Computed values

LaRhPdGa2 (space group I-4m2, no. 119), germanium-on-gallium substitution (Ge_Ga), on 1 of 10 sublattice sites by BEEF-vdW (remark: doubtful: it includes the strain energy of another functional's geometry) → energy of substitution -0.09 eV
A15 Cr3Ge, zinc-on-chromium substitution (Zn_Cr), on 1 of 24 sublattice sites by PET-OMat-S (machine-learned potential) → energy of substitution 1.61 eV
InGa3Se3S (space group R3m, no. 160), aluminum-on-gallium substitution (Al_Ga) (next to 1 Ga and 3 S), on 1 of 12 sublattice sites by N12 (remark: doubtful: it includes the strain energy of another functional's geometry) → energy of substitution -0.18 eV
MnAu5Al (space group P4/mmm, no. 123), rhenium-on-manganese substitution (Re_Mn), on 1 of 4 sublattice sites by SevenNet-0 (machine-learned potential) → energy of substitution 2.71 eV
LaAuS2 (space group Pbcm, no. 57), yttrium-on-lanthanum substitution (Y_La), on 1 of 8 sublattice sites by PBEsol → energy of substitution 0.49 eV
Ba2SrSeO6 (space group Fm-3m, no. 225), bromine-on-oxygen substitution (Br_O), on 1 of 24 sublattice sites by MACE-MPA-0 (machine-learned potential) → energy of substitution 2.97 eV
Mo7CrN8 (space group P3m1, no. 156), indium-on-molybdenum substitution (In_Mo) (site 3 of 3), on 1 of 14 sublattice sites by r2SCAN → energy of substitution 3.14 eV
CoTe (space group P4/nmm, no. 129), iron-on-cobalt substitution (Fe_Co), on 1 of 16 sublattice sites by r2SCAN (remark: doubtful: it includes the strain energy of another functional's geometry) → energy of substitution -1.16 eV
Zr4Ni7Ge6 (space group Im-3m, no. 229), antimony-on-germanium substitution (Sb_Ge), on 1 of 12 sublattice sites by PET-OMat-S (machine-learned potential) → energy of substitution 0.61 eV
CsLaSTe (space group R3m, no. 160), lutetium-on-lanthanum substitution (Lu_La), on 1 of 13 sublattice sites by SOGGA → energy of substitution 0.57 eV
MgCd7S4Se4 (space group P1, no. 1), zinc-on-cadmium substitution (Zn_Cd) (site 2 of 7), on 1 of 14 sublattice sites by r2SCAN → energy of substitution -0.13 eV
MgAl2Se4 (space group I-4), I substituting for Se, 1 in 20 by PET-OMat-S+D3(BJ) (machine-learned potential) → energy of substitution 0.83 eV
Mg5ZnIn2 (space group C2/m, no. 12), lead-on-indium substitution (Pb_In), on 1 of 8 sublattice sites by HSE06 (remark: doubtful: it includes the strain energy of another functional's geometry) → energy of substitution 0.15 eV
Ta4NbCN4 (space group P3m1, no. 156), molybdenum-on-niobium substitution (Mo_Nb), on 1 of 4 sublattice sites by HSE06 (remark: doubtful: it includes the strain energy of another functional's geometry) → energy of substitution 0.42 eV
Sb4O5Cl2 (space group P2_1/c, no. 14), bromine-on-chlorine substitution (Br_Cl), on 1 of 8 sublattice sites by HSE06 → energy of substitution 0.31 eV
PbO2 (space group Pnma, no. 62), lithium-on-lead substitution (Li_Pb), on 1 of 8 sublattice sites by r2SCAN+SOC → energy of substitution 4.11 eV
La2Au4AgGa3 (space group C222, no. 21), tin-on-gallium substitution (Sn_Ga) (4-fold site), on 1 of 9 sublattice sites by r2SCAN+SOC (remark: doubtful: it includes the strain energy of another functional's geometry) → energy of substitution -0.19 eV
InAlN2 (space group Pmm2, no. 25), scandium-on-indium substitution (Sc_In) (site 1 of 2), on 1 of 12 sublattice sites by PBEsol → energy of substitution -3.63 eV
C14 Be2W, chromium-on-tungsten substitution (Cr_W), on 1 of 12 sublattice sites by TM (remark: doubtful: it includes the strain energy of another functional's geometry) → energy of substitution 0.47 eV
Sn4Si4CGe7 (space group P1, no. 1), antimony-on-silicon substitution (Sb_Si) (site 4 of 4), on 1 of 8 sublattice sites by PBEsol → energy of substitution 0.70 eV
SrH4O2Cl2 (space group C2/c, no. 15), bromine-on-chlorine substitution (Br_Cl), on 1 of 8 sublattice sites by PET-OMat-S+D3(BJ) (machine-learned potential) → energy of substitution 0.57 eV
VWTaC3 (space group P3m1, no. 156), tin-on-vanadium substitution (Sn_V), on 1 of 4 sublattice sites by PBEsol → energy of substitution 5.46 eV
SiC (space group P3m1), Ge substituting for C (site 1 of 5), 1 in 35 by r2SCAN+rVV10 → energy of substitution 4.57 eV
Al7N2As5 (space group Cm), Te substituting for As (site 3 of 3), 1 in 10 by r2SCAN → energy of substitution 0.86 eV
BaScSi (space group P4/nmm, no. 129), aluminum-on-silicon substitution (Al_Si), on 1 of 8 sublattice sites by PBEsol → energy of substitution 1.16 eV
AgBiSnS4 (space group Imma), Ga substituting for Sn, 1 in 4 by LDA → energy of substitution -0.02 eV
AuCu5Zn2 (space group Pbam, no. 55), silver-on-gold substitution (Ag_Au), on 1 of 4 sublattice sites by PBEsol → energy of substitution 0.48 eV
zinc-blende CdTe (space group F-43m), W substituting for Cd, 1 in 16 by HSE06 (remark: doubtful: it includes the strain energy of another functional's geometry) → energy of substitution 5.37 eV
Sc4PdGa3 (space group Pmm2, no. 25), niobium-on-scandium substitution (Nb_Sc) (next to 7 Ga), on 1 of 16 sublattice sites by HSE06 → energy of substitution 1.08 eV
Hg7ZnTe8 (space group Amm2, no. 38), gold-on-mercury substitution (Au_Hg) (site 2 of 4), on 1 of 14 sublattice sites by r2SCAN+SOC (remark: doubtful: it includes the strain energy of another functional's geometry) → energy of substitution 0.60 eV
RbKAlF5 (space group Pmmm, no. 47), thallium-on-potassium substitution (Tl_K), on 1 of 4 sublattice sites by PBEsol+D3(BJ) (remark: doubtful: it includes the strain energy of another functional's geometry) → energy of substitution 2.80 eV
TiRh3 (space group Pm-3m, no. 221), gold-on-rhodium substitution (Au_Rh), on 1 of 24 sublattice sites by rev-vdW-DF2 (remark: doubtful: it includes the strain energy of another functional's geometry) → energy of substitution 0.13 eV